Compound; Space group; Case; Functional; Remark; Result
Cu2VS4; No. 111; nanosheet, layer number N = 1; MGGAC; -; work function 6.45 eV
iron(II) niobate(010) slab; No. 12; slab thickness = 7.5 Å; HSE06; -; largest spin moment on one atom 3.560 μB
AgCd2GaTe4; No. 121; lead dopant on a gallium site, on 1 of 4 sublattice sites; r²SCAN; -; "calculated widest gap near the Fermi level 0.314 eV; calculated gap between filled and empty levels 0.000 eV"
Mg4YAu5; No. 123; zinc dopant on a gold site (site 1 of 3), on 1 of 20 sublattice sites; AM05; -; density of states within about 0.4 eV of the Fermi level 0.389 states/eV per atom
Zn2SnSiN4; Pmn21; (110) surface, 8.4 Å film; r²SCAN; -; surface energy 1.72 J/m²
vacancy-ordered double perovskite potassium hexachlorotitanate(111) slab; -; slab thickness = 5.6 Å; SevenNet-l3i5 (machine-learned potential); -; surface energy 0.04 J/m²
Y3Ni8Ag; Cm; neutral Y-on-Ni antisite (site 2 of 4), 36-atom cell; HSEsol; -; density of states within about 0.4 eV of the Fermi level 0.447 states/eV per atom
Ba2Ag2Se3; No. 2; cadmium dopant on a silver site (site 2 of 2), on 1 of 8 sublattice sites; r²SCAN; -; "lattice constant a 4.421 Å; lattice constant b 8.518 Å; lattice constant c 11.48 Å; mean distance from the doped site to its 6 nearest neighbours 2.896 Å; change in volume per atom 1.337 %"
LaYNi2Ge4; No. 38; -; MS-B86bl; -; density of states within about 0.2 eV of the Fermi level 0.432 states/eV per atom
CaZnSn; No. 216; -; r²SCAN; -; density of states within about 0.4 eV of the Fermi level 0.103 states/eV per atom
Pd5HgAs; No. 123; nickel dopant on a palladium site (12-fold site), on 1 of 20 sublattice sites; PBEsol; -; substitution energy 0.82 eV
CdSiAsP; No. 24; -; evGW@r2SCAN; -; calculated band gap 1.75 eV
FePt2Ni; I-4m2; (100) surface, 9.3 Å film; AM05; doubtful: it includes the strain energy of another functional's geometry; surface energy 2.51 J/m²
YCuMnTe3; No. 63; nanosheet, layer number N = 1; rVV10; -; "mean distance to the nearest neighbour 2.745 Å; height between the outermost atoms 4.366 Å; lattice constant a 4.138 Å; lattice constant b 11.31 Å"
Ti2MnIr2CoAl2; P-4m2; -; r²SCAN; doubtful; "density of states within about 0.4 eV of the Fermi level 0.355 states/eV per atom; largest spin moment on one atom 1.501 μB"
Y2ScC; No. 15; -; PBEsol; doubtful: it relaxed to a cell whose proportions differ from the given one's by over 8%; "density of states within about 0.4 eV of the Fermi level 1.112 states/eV per atom; shear modulus (Hill average) 36.49 GPa; Young's modulus (Hill average) 91.19 GPa; highest zone-centre vibration of the computed cell 460.6 cm⁻¹; energy of mixing from Y3C and Sc3C in the Immm structure 25.69 meV/atom; Poisson's ratio (Hill average) 0.249"